Calculated properties

With RPBE//r2SCAN+rVV10, we obtain for the etch step *ZnF2 + *O + HF(g) + H2O(g) → *ZnF2-F + *O-H + H2O(g) (HF splitting its H-F bond over ZnF2 and O, with H2O as the proton's relay) on fluorinated wurtzite ZnO(0001), with 5.6 bridging F per nm² (1.08 nm² cell) (remark: not checked against measurements; a higher saddle may lie on the way; the barrier may be largely the molecule's release from another site; the polar slab has an unscreened field) a forward activation barrier starting from the adsorbed reactant of 1.41 eV and an energy of the TS referenced to the separated reactants of 0.27 eV. Calculations on tetragonal (P42/nmc) Hf0.5Zr0.5O2 with La on 12.5% of the cation sites and Nb on 12.5% of the cation sites (stress-free, one quasi-random Hf12Zr12La4Nb4O64 cell) with GGA-PBEsol (remark: not checked against measurements; the tetragonal cell is distorted, and is tetragonal only on average) yield an average ion-clamped dielectric constant ε$_∞$ of 5.46. With CCSD(T)//PBE0-D3(BJ), we obtain for the gas-phase reaction CH3C(CH3)O → CH3CO + CH3 a ΔH$_{rxn}$ at 298 K of 348.7 kJ/mol. Calculations on the aqueous cleavage of the Si-O bond of Si(OH)2-O in the ring Si(OH)2O(SiH2O)2 (a cluster model of strained SiO2) by water (helped by H3PO4) (3 further explicit waters, etchant at 1 mol/L, associative path) with ωB97M-V/C-PCM//B3LYP-D4 (remark: this method missed its lab check; in ωB97M-V/SMD it lies below a neighboring minimum, so is no barrier from that side) yield a G(TS2) − G(separated reactants) for H transfer at 25 °C of 70.4 kJ/mol. With TASK, we obtain for an O vacancy with 2 N in place of 2 O beside it near the interface of amorphous Al2O3 on bixbyite In2O3(001) (0.0 Å into the bixbyite In2O3 from interface 1) (remark: one site in one model; the defect moves or rebonds away from this site; includes a wider rearrangement of the stack; the same calculation in HSE06 missed its lab check) a position of the +3/0 defect level above the bixbyite In$_2$O$_3$ valence band maximum of 1.97 eV. With optB86b-vdW, we obtain for a heterostructure of monolayer WS$_2$ on polar monolayer CuGaP$_2$Se$_6$ (2×2 on 1×1 cells, the polar layer strained to fit, the polar layer's dipole away from WS2, which lies on its side without the Cu) (remark: not checked against measurements) a calculated bandgap energy of 0.9 eV. Calculations on the reaction Zr(CH3)(Cp)* → Zr(CH3)* + (Cp)* on Si-terminated ZrSi2(021) (axes c < a < b) with rev-vdW-DF2 yield a breaking Zr-C bond distance at the TS of 2.74 Å, a modulus of the imaginary harmonic frequency of the transition structure on a rigid slab of 19 cm-1, a net Bader charge of the adsorbate at the transition state of 0.51 e and a zero-point energy contribution to the forward activation barrier of -0.11 eV. Calculations on the reaction RuO4 → RuO4 (which only trades O with the surface, and is left with no bond to it) on amorphous SiO$_2$ with Si-bound CH$_3$ groups at an areal density of 4.1 nm⁻² (1.45 nm² cell) with optB88-vdW//r2SCAN+rVV10 (remark: not checked against measurements; a product has no bond to the surface, and might desorb; may include the release of crowding strain; one patch of a glass that a learned potential made; other bonds change too; the slab may have a lower form) yield a reaction energy to the adsorbed products, relative to the separated reactants of -0.36 eV. With ωB97M-V/SMD//B3LYP-D4, we obtain for the third transition state in the aqueous cleavage of the B-O bond of B(OH)2-OSi(OH)3 (a cluster model of borosilicate glass) by H3PO4 (2 further explicit waters, etchant at 1 mol/L, associative path; at this point: B-O breaks) a B-O Wiberg bond order (bond to the leaving group) of 0.39, a central B atomic charge (IAO) of 0.91 e and an IAO atomic charge on the departing O atom of -0.80 e. Calculations on Y-doped layered hexagonal GaN (50% of cation sites, layers held flat) (stress-free, one quasi-random Ga24Y24N48 cell) with r2SCAN+rVV10 (remark: not checked against measurements) yield a cell length a of 3.661 Å and a unit-cell edge c of 4.840 Å. With r²SCAN, we obtain for the N dopant at the O site of amorphous In-Zn-O with cation ratio In:Zn = 2:1 (at an O site originally bonded to In at 2.04 Å, In at 2.05 Å, In at 2.11 Å) (remark: a learned potential made the glass; not checked against measurements, and a related check on crystals missed; one site in one model; includes a lasting rearrangement of the glass) a (-/+) level relative to the valence band maximum of 0.59 eV. With ωB97M-V//ωB97X-D3(BJ), we obtain for the gas-phase dissociation SiCl2(SH)⁺ → SiCl(SH) + Cl⁺ (remark: not checked against measurements) a reaction energy for dissociation at 0 K of 8.40 eV. Calculations on gaseous GeCl2(NEt2) (name: dichloro(diethylamido)germanium) with ωB97M-V//ωB97X-D3(BJ) (remark: not checked against measurements; spin-contaminated) yield a vertical ionization potential of 8.10 eV. Calculations on pentakis(dimethylamido)tantalum adsorbed on bare molybdenum(110) (1.12 nm² cell, gas at 10 Pa) with transition-state theory on optB88-vdW//r2SCAN+rVV10 (remark: not checked against measurements; the adsorbed molecule has a nearly broken bond) yield a log10 of the equilibrium fractional coverage by the intact molecule at 250 °C, ignoring reactions of 0.0. Calculations on Ta$_{Al}$ in aluminum nitride (charge +2, no free-carrier scattering, 1e20 defects/cm³) with PBEsol (partly with r2SCAN force constants) + T-matrix and Boltzmann transport (remark: the same calculation in r2SCAN missed its lab check on dopants that give free carriers; the defect's scattering is probably a little low) yield a mode-averaged phonon-defect scattering rate at ν = 2 THz of 11 ns⁻¹, a mode-averaged phonon-defect scattering rate at ν = 3 THz of 290 ns⁻¹, a mode-averaged phonon-defect scattering rate at ν = 4 THz of 400 ns⁻¹, a mode-averaged phonon-defect scattering rate at ν = 6 THz of 98 ns⁻¹, a mode-averaged phonon-defect scattering rate at ν = 8 THz of 100 ns⁻¹ and a mode-averaged phonon-defect scattering rate at ν = 12 THz of 120 ns⁻¹. With CCSD(T)//ωB97X-D3(BJ), we obtain for H atom loss from gaseous ZnH(SiH$_3$) to form Zn(SiH$_3$) (remark: not checked against measurements) a bond dissociation energy at 0 K of 3.26 eV.